α-cristobalite SiO2(101) with 4.9 single silanols per nm², etch step (*O)3TiF + HF(g) + H2O(g) → (*O)2TiF2···*OH + H2O(g) (HF adding across the Ti-O back bond, with H2O as the proton's relay; Ti in place of the reacting Si atom), 1.63 nm² cell; rev-vdW-DF2//r2SCAN+rVV10 (remark: r2SCAN+rVV10 missed its lab check on barriers); transition-state energy (relative to the separated reactants) -1.24 eV; reverse barrier (from the adsorbed products) 0.10 eV
Ru (0001), bare, reaction [C5H6O2]H* + HfCl4 → [C5H6O2]HfCl3* + HCl at a full inhibitor layer of acetylacetone (enol) (bound by Hacac → C5H7O2* + ½ H2; 2.5 per nm²), 1.57 nm² surface unit cell; optB88-vdW//r2SCAN+rVV10 (remark: not checked against measurements); transition-state energy (relative to the separated reactants) 0.04 eV; activation barrier (from the adsorbed state) 1.30 eV; reaction energy (from the separated reactants to the separated products) -0.58 eV
W (110), bare, reaction HfCp(NMe2)3 → Hf(C5H5)(NMe2)2* + NMe2* (HfCp(NMe2)3 = (cyclopentadienyl)tris(dimethylamido)hafnium) at a full inhibitor layer of HCOOH (bound by HCOOH → CHO2* + ½ H2; 7.4 per nm²), 1.48 nm² surface unit cell; optB88-vdW//r2SCAN+rVV10 (remark: not checked against measurements; from a constrained structure, not a true saddle; the inhibitors move aside, over an unknown barrier); transition-state energy (relative to the separated reactants) 3.85 eV; activation barrier (from the adsorbed state) 4.84 eV; shift of the transition-state energy by the inhibitor (inhibited less uninhibited surface, each at its best site) 6.08 eV